At the r2SCAN+SOC level, a Sn_Bi center in Y4GeBiSe2 (P2/m) (1 in 4) shows a DOS near E_F (about ±0.4 eV) of 0.242 states/eV per atom. According to HISS, MgPb2S3(11-20) surface (P-3m1) (12.0 Å film) (remark: doubtful: it includes the strain energy of another functional's geometry) has a surface energy σ of 0.31 J m⁻². At the r2SCAN level, CoNi3 (Imm2) shows a lowest optical-branch frequency at the BZ center (negative for an imaginary mode) of 131.3 cm⁻¹. At the r2SCAN level, a W_Mo center in MoNi3 (P63/mmc) (1 in 6) shows a DOS near E_F (about ±0.4 eV) of 0.990 states/eV per atom. At the r2SCAN level, GaAl2As3 (Cm) shows a calculated band-gap energy of 1.78 eV. According to r2SCAN, a Cd_Pd center in Hf4PdGa (P4/mcc) (1 in 4) has a unit-cell parameter a of 6.692 Å, a c-axis lattice parameter of 5.313 Å, an avg. dopant–NN distance (10 neighbors) of 2.858 Å and a lattice volume change on a per-atom basis of 1.289 %. According to PBEsol, Cs2PbZn2S4(0 1 0) surface (C2/m) (4.0 Å film) has a VBM depth below vacuum of 4.49 eV. At the PBEsol level, a V_S^{×} center (site 2 of 2) in K2Mn3S4 (P2/c) (36-atom cell, from the pure elements) (remark: not the ground state) shows a defect formation energy of 3.15 eV. According to r2SCAN+SOC, TaVN(11-20) surface (P3m1) (7.5 Å film) has a workfunction of 3.67 eV. According to r2SCAN, Ni5Al (Pmmn) has a DOS near E_F (about ±0.4 eV) of 0.943 states/eV per atom, a spin polarization ratio near the Fermi energy of -51.74 % and a largest single-site spin moment (m_max) of 0.463 Bohr magnetons. At the SevenNet-l3i5 (machine-learned potential) level, LaTaN2O(0 1 0) surface (Pbcm) (8.4 Å film) shows a surface energy σ of 1.24 J m⁻². According to HSE06, Ta4TiC5 (R-3m) has a DOS near E_F (about ±0.4 eV) of 0.253 states/eV per atom. According to HSE06, a V_O^{×} center (site 1 of 5) in AgBiW2O8 (silver bismuth tungstate) (C2/m) (24-atom cell) has a calculated largest eigenvalue gap in the neighborhood of the Fermi level of 2.345 eV and a calculated electronic gap between occupied and empty levels of 2.345 eV. At the BLYP level, RbCrF6 (R-3) shows an E_f of -2.71 eV per atom. According to SevenNet-0 (machine-learned potential), HfNi3Ge2 (P63/mmc) has an E_f of -0.55 eV per atom. At the PBEsol level, a Mn_Nb center (3-fold site) in hexagonal perovskite Ba5Nb4O15 (1 in 4) shows a ΔE_sub of 5.09 eV.